[r²SCAN] K2Ca2WO6 (space group C2/m): average net Bader charge per K atom = 0.85 e, average net Bader charge per Ca atom = 1.56 e, average net Bader charge per W atom = 3.10 e, average net Bader charge per O atom = -1.32 e
[r2SCAN+rVV10] As1 Ge1 Mn1 O1 (space group P4/nmm, No. 129): average net Bader charge per Mn atom = 0.58 e, average net Bader charge per Ge atom = 1.36 e, average net Bader charge per As atom = -0.66 e, average net Bader charge per O atom = -1.28 e
[r²SCAN] Co8 Mg3 Mn1 (space group R3m, No. 160): average net Bader charge per Mg atom = 1.59 e, average net Bader charge per Mn atom = 0.46 e, average net Bader charge per Co atom = -0.65 e
[r²SCAN] B2 Ir1 W2 (space group Immm, No. 71): average net Bader charge per W atom = 1.02 e, average net Bader charge per Ir atom = -1.00 e, average net Bader charge per B atom = -0.52 e
[r²SCAN] Ga1 Zn5 (space group P4/mmm, No. 123): average net Bader charge per Zn atom = 0.01 e, average net Bader charge per Ga atom = -0.06 e
[r2SCAN+rVV10] C₁₃H₁₁BrN₂O₃S (space group P2₁, No. 4): average net Bader charge per C atom = 0.11 e, average net Bader charge per H atom = 0.20 e, average net Bader charge per O atom = -1.34 e, average net Bader charge per N atom = -1.37 e, average net Bader charge per S atom = 3.20 e, average net Bader charge per Br atom = -0.09 e
[r²SCAN] Mg1 Ru2 Si2 (space group P4/mbm, No. 127): average net Bader charge per Mg atom = 1.61 e, average net Bader charge per Ru atom = -1.13 e, average net Bader charge per Si atom = 0.32 e
[r2SCAN+rVV10] K12PaO7 (space group R-3): average net Bader charge per K atom = 0.59 e, average net Bader charge per Pa atom = 2.82 e, average net Bader charge per O atom = -1.42 e
[r²SCAN] Pd6Ag5Zn (space group Cmmm): average net Bader charge per Pd atom = -0.18 e, average net Bader charge per Ag atom = 0.11 e, average net Bader charge per Zn atom = 0.54 e
[r²SCAN] La2Pd4Sn3Ge (space group P-4m2): average net Bader charge per La atom = 1.60 e, average net Bader charge per Pd atom = -0.87 e, average net Bader charge per Sn atom = 0.15 e, average net Bader charge per Ge atom = -0.16 e
[r2SCAN+U+rVV10] Rb3NaMn2Br8 (space group P-3m1): average net Bader charge per Rb atom = 0.88 e, average net Bader charge per Na atom = 0.87 e, average net Bader charge per Mn atom = 1.30 e, average net Bader charge per Br atom = -0.76 e
[r²SCAN] Y₃Sc₂Al₃O₁₂ garnet: average net Bader charge per Y atom = 2.27 e, average net Bader charge per Sc atom = 2.12 e, average net Bader charge per Al atom = 2.55 e, average net Bader charge per O atom = -1.56 e
[r²SCAN] Rb2Li2HfS4 (space group C2/m): average net Bader charge per Rb atom = 0.81 e, average net Bader charge per Li atom = 0.87 e, average net Bader charge per Hf atom = 2.29 e, average net Bader charge per S atom = -1.41 e
[r2SCAN+rVV10] Cs2 S1 Te2 Ti1 (space group C2/m, No. 12): average net Bader charge per Cs atom = 0.79 e, average net Bader charge per Ti atom = 1.62 e, average net Bader charge per Te atom = -1.04 e, average net Bader charge per S atom = -1.13 e
[r²SCAN] Ca2 P1 Pt1 (space group Amm2, No. 38): average net Bader charge per Ca atom = 1.38 e, average net Bader charge per Pt atom = -1.55 e, average net Bader charge per P atom = -1.21 e
[r²SCAN] Ge1 Ru1 Zr1 (space group Ima2, No. 46): average net Bader charge per Zr atom = 1.62 e, average net Bader charge per Ru atom = -0.80 e, average net Bader charge per Ge atom = -0.82 e
[r²SCAN] Fe6 Sn6 Tb1 (space group Cmcm, No. 63): average net Bader charge per Tb atom = 1.40 e, average net Bader charge per Fe atom = 0.01 e, average net Bader charge per Sn atom = -0.24 e
[r2SCAN+rVV10] HgGeI2 (space group R3m): average net Bader charge per Hg atom = -0.01 e, average net Bader charge per Ge atom = 0.73 e, average net Bader charge per I atom = -0.36 e
[r²SCAN] Ca2Ga3Ge (space group Cm): average net Bader charge per Ca atom = 1.33 e, average net Bader charge per Ga atom = -0.53 e, average net Bader charge per Ge atom = -1.07 e
[r²SCAN] Ce1 Gd1 O2 S1 (space group P3m1, No. 156): average net Bader charge per Ce atom = 2.03 e, average net Bader charge per Gd atom = 2.07 e, average net Bader charge per O atom = -1.37 e, average net Bader charge per S atom = -1.36 e
[r²SCAN] Au1 Pd8 Ti2 (space group C2/m, No. 12): average net Bader charge per Ti atom = 1.57 e, average net Bader charge per Pd atom = -0.36 e, average net Bader charge per Au atom = -0.24 e
[r²SCAN] Al4 Ga3 Ge1 Sr2 (space group P4̄m2, No. 115): average net Bader charge per Sr atom = 1.36 e, average net Bader charge per Ga atom = -1.74 e, average net Bader charge per Al atom = 1.02 e, average net Bader charge per Ge atom = -1.59 e
[r²SCAN] Cu11 La3 (space group Immm, No. 71): average net Bader charge per La atom = 1.42 e, average net Bader charge per Cu atom = -0.39 e
[r2SCAN+rVV10] C₁₇H₁₃N₃OS (space group P2₁/m, No. 11): average net Bader charge per C atom = 0.21 e, average net Bader charge per H atom = 0.08 e, average net Bader charge per O atom = -1.11 e, average net Bader charge per N atom = -1.27 e, average net Bader charge per S atom = 0.40 e